First-principles data

PoCl (C2/m) by HSE06+D3(BJ) → calculated electronic band gap 1.03 eV
Y<sub>2</sub>In<sub>2</sub>Se<sub>5</sub>S (Cm) by rVV10 (remark: without LO-TO splitting) → highest optical phonon frequency at Γ 262 cm-1
CdHgZn2S4 (R3m) by LDA → volume per atom 21.4 Å3/atom
AgCd (P4/mmm) by PBEsol → basal-plane ρ<sub>e</sub>-ph at 300 K 3.685 micro-ohm cm, 300 K lattice-scattering resistivity along c 3.808 micro-ohm cm, electron-phonon coupling parameter 0.257, electron mean free path at 300 K 24.66 nm; vs observed: AgCd (Pm-3m): resistivity = 6.6 μΩ cm (298 K)
MgZnO<sub>2</sub> (R-3m) by mBEEF → volume per atom 9.6 Å3/atom
TeSe<sub>3</sub>O<sub>8</sub> (Ama2), -1% uniaxial strain along [010] by DSH → calculated electronic band gap 5.82 eV
Pb2Ge3C (Imm2), on the lattice of Sn2Ge3C by PBEsol → average distance from each atom to its closest neighbor 2.217 Å, mean distance d<sub>avg</sub> of the 4 nearest atoms from the Pb site 2.667 Å
TiNbP<sub>2</sub> (P-3m1) by HSE06 → calculated electronic band gap 0.00 eV
InGa3Te2Se2 (R3m), -0.5% biaxial strain in the (0001) plane by r2SCAN+D3(BJ) → relative change in the (0001) interplanar spacing 0.329 %
Ti<sub>3</sub>In (I4/mmm), +2% uniaxial strain along [001], other dimensions held by r2SCAN → DOS within ~0.2 eV of E<sub>F</sub> 0.810 states/eV per atom, mean carrier speed at the Fermi energy 2.733 10⁵ m/s, E<sub>strain</sub> 3.758 meV per atom, uniaxial stress (tension positive) 3.378 GPa
SrCu2Al (P63/mmc) by PET-OMat-S (machine-learned potential) → Hill-averaged shear modulus G<sub>H</sub> 23.64 GPa, isotropic Young's modulus in the Voigt–Reuss–Hill (VRH) scheme 61.67 GPa, C<sub>11</sub> 122.9 GPa, C<sub>12</sub> 45.37 GPa, C<sub>13</sub> 18.20 GPa, C<sub>33</sub> 81.38 GPa
chalcopyrite CuGaS2 (I-42d), -0.75% biaxial strain in the (001) plane by HSE06 → calculated minimum vertical band gap 2.175 eV, E<sub>strain</sub> 0.645 meV per atom, ⟨σ<sub>∥</sub>⟩ (tension positive) -0.739 GPa; vs observed: unstrained CuGaS2 (I-42d): band gap = 2.43 eV